DFT results

According to PBEsol, TaSbO₅ (P2/m) ((001) plane strained biaxially by +1.2%) has an electron effective mass of 0.27 m₀.
At the r2SCAN level, KBiHf2O6 (P4/mmm) shows an electron effective mass of 0.47 m₀.
At the optB86b-vdW level, Sc₃Ga₃WO₁₂ (R3) (remark: doubtful) shows an electron effective mass of 3.14 m₀.
According to PBE, La₂PbS₄ (I-42d) ((110) plane strained biaxially by -2.4%) (remark: doubtful: the k-points may have missed a band edge, or a crossing of bands) has an electron effective mass of 1.19 m₀.
At the MS2 level, Rb₄MoS₄ (P-43m) (remark: doubtful) shows an electron effective mass of 1.48 m₀.
According to r2SCAN+rVV10, CsLiH₄SO₅ (Cm) has an electron effective mass of 1.16 m₀.
At the PBEsol level, thallium arsenic selenide (R3m) (remark: doubtful: the gap is so narrow that the bands may be inverted) shows an electron effective mass of 0.22 m₀.
At the PBEsol level, Al₂SbAs (F-43m) shows an electron effective mass of 0.09 m₀.
According to PBE, YSc₆GaN₈ (C2/m) has an electron effective mass of 0.24 m₀.
At the revTPSS level, Mg₄Te₃Se (P-43m) shows an electron effective mass of 0.21 m₀.
According to PBEsol, BaCdN2C2S2Cl2 (Pm) (on the lattice of BaPbN2C2S2Cl2) (remark: doubtful) has an electron effective mass of 0.84 m₀.
At the r2SCAN level, Ba2ZrTiO6 (Fm-3m) (at 10 GPa) shows an electron effective mass of 0.62 m₀.
According to rev-vdW-DF2, Sn₃SeO₆ (P-1) ((001) plane strained biaxially by -0.8%) has an electron effective mass of 0.68 m₀.
According to vdW-DF-cx, SrPbTi2O6 (P4/mmm) (-3% biaxial strain in the (001) plane) (remark: doubtful) has an electron effective mass of 0.61 m₀.
At the r2SCAN+D3(BJ) level, Hf₂TiS₆ (C2/m) ((001) plane strained biaxially by -1%) (remark: doubtful) shows an electron effective mass of 0.67 m₀.
At the PBE level, tungstic oxide (P-42₁m) ((001) plane strained biaxially by +2.4%) shows an electron effective mass of 0.48 m₀. Experimentally, unstrained WO3 (P21/c) has an electron mass of 0.9 m_e (298 K, approximate value).
At the PBE level, NaLiClBr (R3m) (-2.25% uniaxial deformation along [0001]) shows an electron effective mass of 0.39 m₀.
According to PBE, NaAg₃Li₄S₄ (P-43m) has an electron effective mass of 0.20 m₀.
According to PBE+D3(BJ), In₂B₄N₃P₃ (Amm2) (remark: doubtful) has an electron effective mass of 0.49 m₀.
According to PBEsol+D3(BJ), BaO (P4/nmm) (on the lattice of PbO) has an electron effective mass of 0.44 m₀. Experimentally, unstrained BaO (phase not stated) has an electron mass of 0.59 m_e (600 K, Hall mobility).
At the RPBE level, Sn₃SiO₈ (Immm) shows an electron effective mass of 0.23 m₀.
At the GLLB-SC level, Al₄AsSb₃ (Cm) ((010) plane strained biaxially by -0.75%) shows an electron effective mass of 0.31 m₀.
According to PBEsol, BST 50/50 (Cm) has an electron effective mass of 0.75 m₀.
According to LDA, Mg₂Zn₃O₅ (Imm2) has an electron effective mass of 0.25 m₀.
At the PBE level, GaBP₂ (P-4m2) shows an electron effective mass of 0.35 m₀.
According to WC, CsLi₃S₂ (P-3m1) has an electron effective mass of 0.43 m₀.
According to PBE+D3(BJ), Ga₄Se₃S (P3m1) (-1% uniaxial deformation along [1-100]) has an electron effective mass of 0.14 m₀.
At the PBEsol level, Na₂La₂Sn₃O₁₀ (I4/mmm) shows an electron effective mass of 0.29 m₀.
According to r2SCAN, InGa₃Al₄N₈ (Cm) has an electron effective mass of 0.25 m₀.
According to PBEsol, a 2D form of molybdenum(IV) selenide has an electron effective mass of 0.52 m₀.
At the PBE level, InGa₅P₃As₃ (P3m1) (at p = 1.5 GPa) shows an electron effective mass of 0.05 m₀.
At the r2SCAN level, Mo4SSeTe6 (Pm) (-0.75% uniaxial strain along [010]) shows an electron effective mass of 0.55 m₀.